Calculated properties

| Formula | Symmetry | System | Method | Result |
|---|---|---|---|---|
| CsKAuBi | Ama2 | - | LDA | formation enthalpy -0.42 eV/atom |
| Hf5Hg | P4/mmm | - | MS-PBEl | mean atomic volume 21.5 Å³ per atom |
| Sc4AuIn3 | P4/mmm | - | BEEF-vdW | density of states within about 0.2 eV of the Fermi energy 0.986 states/eV per atom |
| ferroelectric LiNbO3 | R3c | +1% biaxial strain in the (0001) plane | PET-OMat-S+D3(BJ) (machine-learned potential) | total energy per atom referenced to zero strain 1.384 meV atom⁻¹; mean in-plane normal stress in the tension-positive convention 2.052 GPa |
| MnF3 | Pm-3m | - | PBEsol+SOC | magnetization M 1.00 Bohr magnetons per atom |
| Ba3SrC8 | C2 | - | PBEsol | formation enthalpy 0.12 eV/atom |
| Cs2KRbPt2C4 | Cm | -3% biaxial strain in the (010) plane | HSE06 | calculated E_g 1.62 eV |
| Zr3S3SeTe2 | Cm | (001)-plane biaxial strain: -3% | rVV10 | lowest Γ-point phonon frequency excluding acoustic modes (imaginary reported as negative) 34.61 cm-1 |
| HfTi2FeOs2Al6 | Imm2 | - | PBEsol | mean atomic volume 14.3 Å³ per atom |
| Zn6SSe4Te | P3m1 | - | r2SCAN | density 5.187 g cm⁻³; avg. NN distance r_NN 2.442 Å; unit-cell parameter a 4.023 Å; lattice constant c 19.82 Å; avg. NN distance at the Zn site (4 neighbors) 2.470 Å |
| AlMoPt6 | P4/mmm | - | PBEsol | C33 370.5 GPa; C44 118.3 GPa; isotropic Poisson ratio (VRH) 0.332; aggregate compressional wave velocity V_P 4.734 km s⁻¹; speed of sound (shear waves, polycrystal) 2.375 km s⁻¹; Debye temperature derived from elastic moduli 322.8 K |
| Pb3CdTe4 | C2/m | - | mBJ | hole conductivity effective mass (directional harmonic mean) 0.186 m₀ |